Calculated properties

L12 TiPd3, substitutional Sc on the Ti site, 11.1% Sc doping by DFT-r2SCAN (remark: doubtful: the average over energy may be far from the value at the Fermi level itself, and can even change the other way) -> density of states within about 0.4 eV of the Fermi level 0.499 states/eV per atom
La8As5P [I-4] by DFT-HSE06 -> density of states within about 0.4 eV of the Fermi level 0.746 states/eV per atom, shear modulus (Hill average) 33.70 GPa, Young's modulus (Hill average) 86.43 GPa, elastic constant C11 127.4 GPa, elastic constant C12 39.88 GPa, elastic constant C13 34.40 GPa
rhombohedral BaRh2Zn [R3m], neutral H in an interstitial position, calculated in a cell of 32 atoms by r2SCAN+SOC -> density of states within about 0.4 eV of the Fermi level 0.742 states/eV per atom
CrAu12Ag3 [P4/mmm], neutral Ag vacancy (site 1 of 2), 32-atom cell by BEEF-vdW -> density of states within about 0.4 eV of the Fermi level 0.347 states/eV per atom, spin polarisation near the Fermi level 8.26 %, net spin moment of the cell 8.733 μB, largest spin moment on one atom 3.740 μB
monoclinic Zr4Pd3PtGe4 [Pm] by optB88-vdW -> density of states within about 0.4 eV of the Fermi level 0.320 states/eV per atom
tetragonal TiRh5As [P4/mmm], substitutional Ir on the Rh site (11-fold site), substituted fraction x = 1/20 by DFT-HSE06 -> density of states within about 0.4 eV of the Fermi level 0.492 states/eV per atom
monoclinic Sc3Cu2Al7 [C2/m] by optB86b-vdW -> density of states within about 0.4 eV of the Fermi level 0.421 states/eV per atom
tetragonal ordered Cu7In0.5Ga0.5 [P4/mmm] by DFT-r2SCAN -> density of states within about 0.4 eV of the Fermi level 0.282 states/eV per atom